Calculated properties

r2SCAN meta-GGA gives CeFe2P2 (space group I4/mmm) a formation energy per atom of -0.88 eV per atom. r2SCAN+U gives Li₂₁Fe₄O₁₆ (space group C2) a formation energy per atom of -1.97 eV per atom. r2SCAN meta-GGA predicts that ScMgZr (space group I4mm) has a formation energy per atom of -0.03 eV per atom. r2SCAN+U gives Cu₅MnF₁₂ (space group C2/m) a formation energy per atom of -2.05 eV per atom. r2SCAN meta-GGA predicts that Zr₃Ti (space group Pmmn) has a formation energy per atom of 0.04 eV per atom. r2SCAN+rVV10 predicts that Tl₂HgPaBr₆ (space group P1) has a formation energy per atom of -1.18 eV per atom. r2SCAN meta-GGA gives CeCu6O8I (space group Fm-3m) a formation energy per atom of -1.27 eV per atom. r2SCAN meta-GGA predicts that CaAgCu2F8 (space group I-4) has a formation energy per atom of -2.22 eV per atom. r2SCAN meta-GGA gives Zr₃RhC (space group Cmcm) a formation energy per atom of -0.76 eV per atom. r2SCAN+rVV10 gives FrLiCu2Cl4 (space group I222) a formation energy per atom of -1.38 eV per atom. r2SCAN meta-GGA gives Ca2Rh3PdGe4 (space group P-4m2) a formation energy per atom of -0.75 eV per atom. r2SCAN meta-GGA gives La3Ir2CuIn3 (space group P-62m) a formation energy per atom of -0.69 eV per atom. r2SCAN+rVV10 predicts that Y2MnSe4 (space group Fd-3m) has a formation energy per atom of -1.81 eV per atom. r2SCAN meta-GGA gives TaNi₆Zn (space group P4/mmm) a formation energy per atom of -0.27 eV per atom. r2SCAN+U gives gamma-Na₂UF₆ a formation energy per atom of -3.61 eV per atom. r2SCAN meta-GGA gives CoRhPd (space group P3m1) a formation energy per atom of 0.04 eV per atom.